Q: What does GGA-PBE give for tetragonal Pt₂Si (+1.6% biaxial strain parallel to (110))?
A: The strain perpendicular to the (110) plane is -0.859 %.

Q: What does GGA-PBE give for Sc₃V₃Tl₂C₂ (P-4m2) (-0.5% biaxial strain parallel to (110))?
A: The strain perpendicular to the (110) plane is 0.331 %.

Q: What does GGA-PBEsol give for IrCu₂ (I4/mmm) (-0.5% biaxial strain parallel to (110)) (remark: doubtful)?
A: The strain perpendicular to the (110) plane is 0.576 %.

Q: What does GGA-PBE give for NaAuF₄ (I4/mcm) (+1% biaxial strain parallel to (110))?
A: The strain perpendicular to the (110) plane is -0.537 %.

Q: What does GGA-PBE give for L10 IrMn (P4/mmm) (+1.2% biaxial strain parallel to (110))?
A: The strain perpendicular to the (110) plane is -0.858 %.

Task: estimate the r²SCAN result for Ba₆SiGeO₁₀ (I-42m) (-1% biaxial strain parallel to (110)).
Answer: strain perpendicular to the (110) plane 0.939 %

Q: What does GGA-PBE give for Co2ZrSi2 (I4/mmm) (-2% biaxial strain in the (110) plane)?
A: The strain perpendicular to the (110) plane is 1.304 %.

Task: estimate the GGA-PBEsol result for Ga₂AlP₃ (I-4m2) (+1% biaxial strain parallel to (110)).
Answer: strain perpendicular to the (110) plane -0.948 %

Q: What does GGA-PBE give for gamma-Nb₄N₃ (I4/mmm) (+1.5% biaxial strain parallel to (110))?
A: The strain perpendicular to the (110) plane is -1.140 %.

Q: What does GGA-PBEsol give for NaMnAs (P4/nmm) (-2.4% biaxial strain parallel to (110))?
A: The strain perpendicular to the (110) plane is 1.206 %.

Q: What does GGA-PBEsol give for LuNi₂B₂C (I4/mmm) (+2.4% biaxial strain parallel to (110))?
A: The strain perpendicular to the (110) plane is -1.177 %.

Q: What does r²SCAN give for SnSi₂ (I-4m2) (-0.8% biaxial strain parallel to (110))?
A: The strain perpendicular to the (110) plane is 0.642 %.

Task: estimate the GGA-PBE result for BaLaMn₂Sb₄ (I4mm) (+1.2% biaxial strain parallel to (110)).
Answer: strain perpendicular to the (110) plane -0.620 %

Q: What does GGA-PBEsol give for chalcopyrite AgInS₂ (I-42d) (+1% biaxial strain parallel to (110))?
A: The strain perpendicular to the (110) plane is -1.076 %.

Q: What does GGA-PBEsol give for BaMnAu₂ (P4/mmm) (+1% biaxial strain parallel to (110))?
A: The strain perpendicular to the (110) plane is -0.802 %.

Task: estimate the r²SCAN result for YInF₆ (P4/mmm) (-0.75% biaxial strain parallel to (110)).
Answer: strain perpendicular to the (110) plane 0.686 %

Task: estimate the GGA-PBE result for HfZrO₄ (P-4m2) (-0.5% biaxial strain parallel to (110)).
Answer: strain perpendicular to the (110) plane 0.197 %

Q: What does GGA-PBEsol give for Mn₂GaAlGe₂ (P4mm) (-0.8% biaxial strain parallel to (110))?
A: The strain perpendicular to the (110) plane is 0.548 %.

Q: What does GGA-PBEsol give for NaLaSn2O6 (I-42m) (-2% biaxial strain in the (110) plane)?
A: The strain perpendicular to the (110) plane is 1.548 %.

Q: What does GGA-PBEsol give for Pb2ZrTiO6 (P4mm) (-1.2% biaxial strain in the (110) plane)?
A: The strain perpendicular to the (110) plane is 0.886 %.

Task: estimate the GGA-PBEsol result for TiNi₁₅Al₄ (P4/mmm) (+1.5% biaxial strain parallel to (110)).
Answer: strain perpendicular to the (110) plane -0.997 %

Task: estimate the GGA-PBE result for Hf₃ZrN₄ (I4/mmm) (-1.2% biaxial strain parallel to (110)).
Answer: strain perpendicular to the (110) plane 0.870 %

Task: estimate the GGA-PBE result for VMnP (P4/nmm) (+1% biaxial strain in the (110) plane).
Answer: strain perpendicular to the (110) plane -0.469 %

Task: estimate the GGA-PBE result for Zn₂STe (P-4m2) (-2.25% biaxial strain parallel to (110)).
Answer: strain perpendicular to the (110) plane 2.417 %